DFT results

Crystal	Space group	Case	Theory	Remark	Result
product-side complex along the gas-phase abstraction path from TiI₄ + CH₃ to TiI₃ + CH₃I	-	S = 1/2	ωB97X-D3(BJ)	-	entropy with respect to the infinitely separated reactants (298 K, 1 bar) -111.9 J/(mol K); sum of Hirshfeld atomic charges Σq over the fragment from reactant 1 -0.11 e; net spin population on the first reactant fragment 0.99
α-cristobalite SiO2(101) with 4.9 single silanols per nm²	-	reaction O-H* + SiMe3(NMe2) → O-SiMe3* + HNMe2 (first ligand exchange), 1.63 nm² cell	rev-vdW-DF2//r2SCAN+rVV10	r2SCAN+rVV10 missed its lab check on barriers	activation barrier from the adsorbed state 0.71 eV; transition state energy with respect to the isolated reactants -0.26 eV; reverse barrier from the adsorbed products 1.41 eV; overall energy barrier including desorption (largest rise from any state to a later one) 0.78 eV
amorphous 3:2:1 indium-gallium-zinc oxide	-	O atom (bonded to 2 In and 1 Ga; 2.77 Å from the defect) at interstitial H (charge -1; as H on metal; nearest metals Zn at 1.8 Å, In at 1.9 Å, Ga at 2.9 Å, Zn at 3.1 Å and In at 3.1 Å)	DFT (r2SCAN)	not checked against measurements; a learned potential made the glass; usually not the lowest form at this charge; without the cell's charged background, about 0.2 eV higher per unit of positive charge; with the core hole its sign may differ	initial-state chemical shift of the O 1s binding energy from its mean in the defect-free film 0.28 eV; initial-state contribution to the O 1s binding energy shift, referenced to the same atom with no defect present -0.25 eV
amorphous AlN	-	reaction Al-N + H2O → Al-OH + H-N of one molecule with one Al-N bond, at one 1.87 Å bond picked as typical, with the attacked Al bonded to 4 N, and the leaving N to 3 Al at angles of 110° and 114° to the bond	rev-vdW-DF2 on r2SCAN+rVV10 geometries	the same calculation in r2SCAN+rVV10 missed its lab check on reaction energies; a learned potential made the glass; other bonds change too; the search is unsure in glasses with a metal; the molecule falls apart with no barrier; the attacked bond doesn't fully break	energy of reaction from the separated gas molecule and glass, negative when energetically favored 0.30 eV
fourth intermediate in the aqueous cleavage of the Si-N bond of Si(NH2)3-NHSiH3 (a cluster model of silicon nitride) by water (helped by H2SO4)	-	3 further explicit waters, etchant at 1 mol/L, its parts already together, associative path; at this point: adduct	ωB97M-V/SMD//B3LYP-D4	-	Wiberg index of the scissile Si–N bond to the leaving group 0.69; IAO partial charge of the central Si 1.73 e; IAO charge on the leaving N -1.19 e
OH-terminated amorphous Al$_{2}$O$_{3}$ (7.2 OH nm⁻²)	-	reaction Mo(C6H6)2 → Mo(C6H6)* + C6H6 at a full inhibitor layer of aniline (bound by aniline + OH* → C6H6N* + H2O; 4.5 per nm²), less one molecule per cell,, cell footprint 1.11 nm²	r2SCAN+rVV10	not checked against measurements; a structure isn't fully relaxed; from a constrained structure, not a true saddle; one patch of a glass that a learned potential made; the constraint may raise the top; the slab has a lower form	TS energy relative to separated reactants 4.32 eV; change in transition-state energy due to the inhibitor (inhibited − uninhibited, most favorable site on each) 3.41 eV
bond-breaking attack by aqueous OH⁻, with N(CH$_{3}$)$_{4}$⁺ present, on the Si–C bond of the low-k SiOCH model cluster Si(OSiH$_{3}$)$_{3}$–CH$_{3}$	-	explicit solvation by 3 extra waters, 1 molar etchant in preassociated form, associative channel	ωB97M-V/SMD//B3LYP-D4	this method missed its lab check	gas-phase electronic energy term in the Gibbs free energy barrier ΔG‡ at 25 °C 8.5 kJ mol⁻¹; continuum solvation term of the activation Gibbs energy ΔG‡ at 25 °C 50.0 kJ mol⁻¹; zero-point vibrational energy (ZPVE) contribution to the Gibbs energy of activation at 25 °C 6.3 kJ mol⁻¹; thermal enthalpy component of the free energy barrier at 25 °C -1.7 kJ mol⁻¹; −TΔS‡ at 25 °C 63.6 kJ mol⁻¹
gas-phase dissociation CF3CF2CHF2⁻ (much stretched) → CF3CF2CHF⁻ + F	-	parent molecule: 1,1,1,2,2,3,3-heptafluoropropane	ωB97M-V//ωB97X-D3(BJ)	not checked against measurements; the ion is at best metastable	D(0 K) 3.05 eV
a free-standing (111) film of 5 cation layers cut from monoclinic (P21/c) HfO2	-	with 3 HCl taken up on each face per 49 Å² cell	one-shot HSE06 on r2SCAN+rVV10 orbitals and geometries	not checked against measurements; sensitive to the arrangement of H	Δ(E$_{vac}$ − E$_{VBM}$) relative to the bare film (bulk VBM, mean of the two faces) 0.89 eV
the aqueous equilibrium [GaCl3(H2O)] + Cl⁻ ⇌ [GaCl4]⁻ + H2O	-	-	ωB97M-V/SMD//B3LYP-D4 with 12 explicit outer waters	this method missed its lab check; the method's mean absolute error on like measurements is 1.8 log units	log10 of the complex formation constant at 25 °C -3.0; standard reaction Gibbs energy at 25 °C 16.8 kJ mol⁻¹
MgO	No. 225	H interstitial (H$_{i}$), charge 0, spin 1/2, about Td symmetry, nucleus: Mg with 6 O at 2.06 to 2.11 Å, 3.51 Å from the atom with the most spin, mean of 12 alike	PBEsol on HSE06 geometries	this charge is never the stable one; the isotropic part lacks core polarization	²⁵Mg isotropic hyperfine coupling constant -1.17 MHz; axial component b of the ²⁵Mg hyperfine tensor (A$_{∥}$ = A$_{iso}$ + 2b) -0.16 MHz
cubic In$_{2}$O$_{3}$	-	native O interstitial complexed with a substitutional Ti impurity at the In site (O$_{i}$–Ti$_{In}$), charge 0, spin 1/2, on the In site with 6 O at a mean 2.19 Å, about C1 symmetry, nucleus: In with 6 O at 2.13 to 2.25 Å, 3.03 Å from the atom with the most spin	hybrid DFT (HSE06)	this charge is never the stable one	C$_{Q}$(¹¹⁵In) 139 MHz; nuclear quadrupole coupling asymmetry η 0.37; spin density integrated over the atom's Voronoi cell -0.003 electrons; integrated s spin density inside the atomic PAW sphere -0.002 electrons; spin-up minus spin-down p occupation in the atom's PAW sphere -0.002 electrons
antipolar orthorhombic (Pbca) HfO2 with Ta on 12.5% of the cation sites and compensating vacancies on 3.12% of the cation sites	-	stress-free, one quasi-random Hf27Ta4O64 cell	HSE06 on r2SCAN+rVV10 geometries	not checked against measurements	highest occupied level relative to that of the polar Pca2_1 phase, aligned at the anions -0.02 eV; E$_{CBM}$ − E$_{CBM}$(polar Pca21 phase), aligned at the anions -0.11 eV
reaction W(Cp)* + H* → W* + CpH* on W(110)	-	-	harmonic transition-state theory on r2SCAN+rVV10//rev-vdW-DF2	the same calculation in rev-vdW-DF2 missed its lab check on barriers; the saddle is only one stage's, and another may be higher; DFT didn't follow the whole path	base-10 logarithm of the per-site forward rate constant in s⁻¹ at 200 °C and unit coverages -6.4; base-10 logarithm of the per-site forward rate constant in s⁻¹ at 300 °C and unit coverages -3.3; base-10 logarithm of the per-site forward rate constant in s⁻¹ at 400 °C and unit coverages -1.0; log10 of the reverse reaction rate per site in s⁻¹ at unit coverages and 300 °C 4.0
bare (110) face of molybdenum	-	HfCl4 adsorbed on a full inhibitor layer of ethanol (bound by EtOH → C2H5O* + ½ H2; 5.9 per nm²), A = 1.54 nm², P = 10 Pa	transition-state theory on rev-vdW-DF2//r2SCAN+rVV10	not checked against measurements; with estimated vibrations	lg θ$_{eq}$ for molecular adsorption at 250 °C, with no reactions considered -9.7
a free-standing (101) film of 2 cation layers cut from tetragonal (P42/nmc) ZrO2	-	indexed on a 3.6 × 3.6 × 5.2 Å cell, with 4 × (O replaced by 2 F) on each face per 45 Å² cell	r2SCAN on r2SCAN+rVV10 geometries	not checked against measurements	energy of the uncleaved crystal above the bulk monoclinic phase (space group P21/c) 79.8 meV per cation